Calculated properties

α-cristobalite SiO2(101) with a single-silanol density of 4.9 nm⁻², band of the Si-O stretch of O bonded to Mo and Si (one mode per cell) at the reacting site after the step O-H* + Mo(NtBu)2(NMe2)2 → O-Mo(NtBu)2(NMe2)* + HNMe2, 1.6 nm² supercell / rev-vdW-DF2 (remark: the product may have lower forms) / average bond length for the stretching mode: 1.609 Å
Si(110) covered with hydrogen except at the reacting site, band of the Si-H stretch of SiH bonded to Si (one mode per cell) at the reacting site after the step Si2H5* → SiH* + SiH4(g) (at two bonded surface atoms (Si-Si2H5 and Si-H)), 1.3 nm² supercell / rev-vdW-DF2 (remark: the product may have lower forms) / average bond length for the stretching mode: 1.525 Å